Computed values

ωB97M-V//ωB97X-D3(BJ) predicts that gaseous POF (name: fluorooxophosphorus) has an O 2p weight in the hole orbital created by vertical ionization of 53 %, a P 3s weight in the hole orbital created by vertical ionization of 22 %, a P 3p weight in the hole orbital created by vertical ionization of 11 %, a F 2p weight in the hole orbital created by vertical ionization of 10 %, a portion of the vertically ionised orbital falling outside the shells occupied in the free atoms of 5 % and an RMS radius of the orbital vacated by vertical ionization of 1.4 Å. ωB97M-V//ωB97X-D3(BJ) gives gaseous InF3(OMe2) (name: (dimethyl ether)trifluoroindium) an O 2p weight in the hole orbital created by vertical ionization of 61 %, a H 1s weight in the hole orbital created by vertical ionization of 20 %, a C 2p weight in the hole orbital created by vertical ionization of 10 %, a F 2p weight in the hole orbital created by vertical ionization of 6 % and an RMS radius of the orbital vacated by vertical ionization of 1.6 Å. ωB97M-V//ωB97X-D3(BJ) gives gaseous SiF(OMe)3 (name: fluorotrimethoxysilane) an O 2p weight in the hole orbital created by vertical ionization of 72 %, a H 1s weight in the hole orbital created by vertical ionization of 15 %, a C 2p weight in the hole orbital created by vertical ionization of 9 % and an RMS radius of the orbital vacated by vertical ionization of 2.1 Å. ωB97M-V//ωB97X-D3(BJ) gives gaseous CrO2(OH)2 (name: dihydroxodioxochromium) an O 2p weight in the hole orbital created by vertical ionization of 98 % and an RMS radius of the orbital vacated by vertical ionization of 1.5 Å. ωB97M-V//ωB97X-D3(BJ) predicts that gaseous BiOF (name: fluorooxobismuth) has an O 2p weight in the hole orbital created by vertical ionization of 88 %, a Bi 6p weight in the hole orbital created by vertical ionization of 4 %, a F 2p weight in the hole orbital created by vertical ionization of 4 % and an RMS radius of the orbital vacated by vertical ionization of 1.2 Å. ωB97M-V//ωB97X-D3(BJ) predicts that gaseous ZnCl(OiPr) (name: chloro(isopropoxo)zinc) has an O 2p weight in the hole orbital created by vertical ionization of 73 %, a C 2p weight in the hole orbital created by vertical ionization of 17 % and an RMS radius of the orbital vacated by vertical ionization of 1.5 Å. ωB97M-V//ωB97X-D3(BJ) predicts that gaseous AlOF2 (name: difluorooxoaluminium) has an O 2p weight in the hole orbital created by vertical ionization of 93 % and an RMS radius of the orbital vacated by vertical ionization of 1.0 Å. ωB97M-V//ωB97X-D3(BJ) gives gaseous MoO2F2 (name: difluorodioxomolybdenum) an O 2p weight in the hole orbital created by vertical ionization of 98 % and an RMS radius of the orbital vacated by vertical ionization of 1.5 Å. ωB97M-V//ωB97X-D3(BJ) gives gaseous AlMe(OMe)2 (name: dimethoxo(methyl)aluminium) an O 2p weight in the hole orbital created by vertical ionization of 76 %, a H 1s weight in the hole orbital created by vertical ionization of 15 %, a C 2p weight in the hole orbital created by vertical ionization of 7 % and an RMS radius of the orbital vacated by vertical ionization of 2.1 Å. ωB97M-V//ωB97X-D3(BJ) gives gaseous TeO2F (name: fluorodioxotellurium) an O 2p weight in the hole orbital created by vertical ionization of 87 %, a Te 5s weight in the hole orbital created by vertical ionization of 4 % and an RMS radius of the orbital vacated by vertical ionization of 1.4 Å. ωB97M-V//ωB97X-D3(BJ) predicts that gaseous PO2H (name: hydridodioxophosphorus) has an O 2p weight in the hole orbital created by vertical ionization of 90 %, a H 1s weight in the hole orbital created by vertical ionization of 6 % and an RMS radius of the orbital vacated by vertical ionization of 1.3 Å. ωB97M-V//ωB97X-D3(BJ) gives gaseous Zr(OMe)4(OH2) (name: aquatetramethoxozirconium) an O 2p weight in the hole orbital created by vertical ionization of 78 %, a H 1s weight in the hole orbital created by vertical ionization of 14 %, a C 2p weight in the hole orbital created by vertical ionization of 6 % and an RMS radius of the orbital vacated by vertical ionization of 2.3 Å. ωB97M-V//ωB97X-D3(BJ) gives gaseous SnO (name: tin monoxide) an O 2p weight in the hole orbital created by vertical ionization of 82 %, a Sn 5p weight in the hole orbital created by vertical ionization of 17 % and an RMS radius of the orbital vacated by vertical ionization of 1.1 Å. ωB97M-V//ωB97X-D3(BJ) predicts that gaseous GaH2(OEt) (name: ethoxodihydridogallium) has an O 2p weight in the hole orbital created by vertical ionization of 69 %, a C 2p weight in the hole orbital created by vertical ionization of 15 %, a H 1s weight in the hole orbital created by vertical ionization of 7 %, a Ga 4p weight in the hole orbital created by vertical ionization of 5 % and an RMS radius of the orbital vacated by vertical ionization of 1.4 Å. ωB97M-V//ωB97X-D3(BJ) predicts that gaseous PdO(OH) (name: hydroxooxopalladium) (remark: spin-contaminated) has an O 2p weight in the hole orbital created by vertical ionization of 82 %, a Pd 4d weight in the hole orbital created by vertical ionization of 17 % and an RMS radius of the orbital vacated by vertical ionization of 1.2 Å. ωB97M-V//ωB97X-D3(BJ) gives gaseous Ge(OH)3 (name: trihydroxogermanium) an O 2p weight in the hole orbital created by vertical ionization of 40 %, a Ge 4s weight in the hole orbital created by vertical ionization of 29 %, a Ge 4p weight in the hole orbital created by vertical ionization of 23 %, a portion of the vertically ionised orbital falling outside the shells occupied in the free atoms of 5 % and an RMS radius of the orbital vacated by vertical ionization of 1.7 Å. ωB97M-V//ωB97X-D3(BJ) predicts that gaseous PGMEA (name: 1-methoxy-2-propyl acetate) has an O 2p weight in the hole orbital created by vertical ionization of 68 %, a H 1s weight in the hole orbital created by vertical ionization of 22 %, a C 2p weight in the hole orbital created by vertical ionization of 8 % and an RMS radius of the orbital vacated by vertical ionization of 1.5 Å. ωB97M-V//ωB97X-D3(BJ) gives gaseous Hf(OiPr)4 (name: tetraisopropoxohafnium) an O 2p weight in the hole orbital created by vertical ionization of 74 %, a C 2p weight in the hole orbital created by vertical ionization of 14 %, a H 1s weight in the hole orbital created by vertical ionization of 10 % and an RMS radius of the orbital vacated by vertical ionization of 2.5 Å. ωB97M-V//ωB97X-D3(BJ) gives gaseous MoO3 (name: molybdenum trioxide) an O 2p weight in the hole orbital created by vertical ionization of 98 % and an RMS radius of the orbital vacated by vertical ionization of 1.6 Å. ωB97M-V//ωB97X-D3(BJ) predicts that gaseous CHF2OCH3 (name: difluoromethyl methyl ether) has an O 2p weight in the hole orbital created by vertical ionization of 66 %, a H 1s weight in the hole orbital created by vertical ionization of 14 %, a C 2p weight in the hole orbital created by vertical ionization of 10 %, a F 2p weight in the hole orbital created by vertical ionization of 9 % and an RMS radius of the orbital vacated by vertical ionization of 1.4 Å. ωB97M-V//ωB97X-D3(BJ) gives gaseous AlOI (name: iodooxoaluminium) an O 2p weight in the hole orbital created by vertical ionization of 86 %, an Al 3p weight in the hole orbital created by vertical ionization of 9 % and an RMS radius of the orbital vacated by vertical ionization of 1.1 Å. ωB97M-V//ωB97X-D3(BJ) gives gaseous ClO3F (name: fluorotrioxochlorine) an O 2p weight in the hole orbital created by vertical ionization of 100 % and an RMS radius of the orbital vacated by vertical ionization of 1.5 Å. ωB97M-V//ωB97X-D3(BJ) gives gaseous Ge(OMe)2 (name: dimethoxogermanium) an O 2p weight in the hole orbital created by vertical ionization of 42 %, a Ge 4s weight in the hole orbital created by vertical ionization of 25 %, a Ge 4p weight in the hole orbital created by vertical ionization of 20 %, a H 1s weight in the hole orbital created by vertical ionization of 5 %, a C 2p weight in the hole orbital created by vertical ionization of 4 % and an RMS radius of the orbital vacated by vertical ionization of 1.8 Å. ωB97M-V//ωB97X-D3(BJ) predicts that gaseous InMe2(OMe) (name: methoxodimethylindium) has an O 2p weight in the hole orbital created by vertical ionization of 76 %, a H 1s weight in the hole orbital created by vertical ionization of 14 %, a C 2p weight in the hole orbital created by vertical ionization of 5 % and an RMS radius of the orbital vacated by vertical ionization of 1.3 Å. ωB97M-V//ωB97X-D3(BJ) predicts that gaseous RuF3(OH) (name: trifluoro(hydroxo)ruthenium) (remark: a ground state's spin is unsure; spin-contaminated) has an O 2p weight in the hole orbital created by vertical ionization of 73 %, a Ru 4d weight in the hole orbital created by vertical ionization of 21 %, a F 2p weight in the hole orbital created by vertical ionization of 5 % and an RMS radius of the orbital vacated by vertical ionization of 1.3 Å. ωB97M-V//ωB97X-D3(BJ) predicts that gaseous ZnEt(OtBu) (name: (tert-butoxo)(ethyl)zinc) has an O 2p weight in the hole orbital created by vertical ionization of 73 %, a C 2p weight in the hole orbital created by vertical ionization of 17 % and an RMS radius of the orbital vacated by vertical ionization of 1.4 Å. ωB97M-V//ωB97X-D3(BJ) predicts that gaseous Sn(OtBu)2 (name: bis(tert-butoxo)tin) has an O 2p weight in the hole orbital created by vertical ionization of 44 %, a Sn 5s weight in the hole orbital created by vertical ionization of 20 %, a Sn 5p weight in the hole orbital created by vertical ionization of 17 %, a C 2p weight in the hole orbital created by vertical ionization of 12 % and an RMS radius of the orbital vacated by vertical ionization of 2.1 Å. ωB97M-V//ωB97X-D3(BJ) predicts that gaseous B(OiPr)3 (name: triisopropoxyborane) has an O 2p weight in the hole orbital created by vertical ionization of 70 %, a C 2p weight in the hole orbital created by vertical ionization of 20 %, a H 1s weight in the hole orbital created by vertical ionization of 7 % and an RMS radius of the orbital vacated by vertical ionization of 2.1 Å. ωB97M-V//ωB97X-D3(BJ) predicts that gaseous Me2CO (name: acetone) has an O 2p weight in the hole orbital created by vertical ionization of 71 %, a C 2p weight in the hole orbital created by vertical ionization of 22 % and an RMS radius of the orbital vacated by vertical ionization of 1.4 Å. ωB97M-V//ωB97X-D3(BJ) gives gaseous FeOCl2 (name: dichlorooxoiron) (remark: spin-contaminated) an O 2p weight in the hole orbital created by vertical ionization of 77 %, a Fe 3d weight in the hole orbital created by vertical ionization of 11 %, a Cl 3p weight in the hole orbital created by vertical ionization of 11 % and an RMS radius of the orbital vacated by vertical ionization of 1.3 Å. ωB97M-V//ωB97X-D3(BJ) gives gaseous AlCl2(dmae) (name: dichloro(2-dimethylaminoethoxo)aluminium) an O 2p weight in the hole orbital created by vertical ionization of 64 %, a Cl 3p weight in the hole orbital created by vertical ionization of 15 %, a H 1s weight in the hole orbital created by vertical ionization of 13 %, a C 2p weight in the hole orbital created by vertical ionization of 5 % and an RMS radius of the orbital vacated by vertical ionization of 1.8 Å. ωB97M-V//ωB97X-D3(BJ) gives gaseous Zr(OEt)4 (name: tetraethoxozirconium) an O 2p weight in the hole orbital created by vertical ionization of 75 %, a H 1s weight in the hole orbital created by vertical ionization of 15 %, a C 2p weight in the hole orbital created by vertical ionization of 8 % and an RMS radius of the orbital vacated by vertical ionization of 2.4 Å.